Simulation summary

monoclinic VPd2NiGe2 (vanadium palladium nickel germanide) in P21/m, No. 11, (001) slab, 7.2 Å thin film by GGA-PBEsol -> net spin moment 0.29 μ_B/atom
Mg2LaCd3 in Amm2 by TM (remark: doubtful: the cell and its end members may not have kept one structure) -> energy relative to the composition-weighted average of MgLa2 and MgCd2 in their I4/mmm forms -86.00 meV/atom